Calculated properties

With r2SCAN+rVV10, we obtain for the V_Ga–O_N complex at the 180° (10-10) domain wall in wurtzite GaN (zigzag inversion domain boundary IDB*, charge state -2, defect at fractional coordinates (0.333, 0.667, 0) and (0.333, 0.667, -0.5) of the non-polar parent cell, one defect per 99 Å² of wall) a shortest bond of O (at its best place at the wall) of 1.90 Å, a Bader charge of O (at its best place at the wall) of -1.34 e, a shortest bond of O (in its preferred domain) of 1.89 Å and a Bader charge of O (in its preferred domain) of -1.33 e.

Calculations on the Mg-for-Al and O-for-N co-substitution pair at the (21-30) 180° domain wall of wurtzite-structure AlN (kinked IDB*, kink spacing 2½ cells, migrating by kink motion, charge state 0, defect at fractional coordinates (0.333, 0.667, 0) and (0.333, 0.667, -0.5) of the nonpolar parent cell, one defect per 82 Å² of wall) with r2SCAN+rVV10 yield a shortest bond of O (in its preferred domain) of 1.90 Å and a Bader charge of O (in its preferred domain) of -1.79 e.

Calculations on the Sc-for-Al and O-for-N co-substitution pair at the (10-10) 180° domain wall of wurtzite-structure AlN (zigzag inversion domain boundary IDB*, charge state +1, defect at fractional coordinates (0.333, 0.667, 0) and (0.333, 0.667, -0.5) of the non-polar parent cell, one defect per 93 Å² of wall) with r2SCAN+rVV10 yield a shortest bond of O (in its preferred domain) of 1.92 Å and a Bader charge of O (in its preferred domain) of -1.72 e.

With r2SCAN+rVV10, we obtain for a vacancy of Al paired with O in place of N at the 180° domain wall on (21-30) in wurtzite AlN (an IDB* with a kink every 2½ cells, whose step moves those kinks, charge -2, defect at (0.333, 0.667, 0) and (-0.333, 0.333, 0) of the non-polar parent's cell, one defect per 82 Å² of wall) a shortest bond of O (at its best place at the wall) of 1.79 Å, a Bader charge of O (at its best place at the wall) of -1.76 e, a shortest bond of O (in its preferred domain) of 1.79 Å and a Bader charge of O (in its preferred domain) of -1.76 e.